| Compound | Symmetry | Functional | net spin moment [μB per atom] |
|---|---|---|---|
| Sc₂GaB₂ | No. 51 | r2SCAN | 0.00 |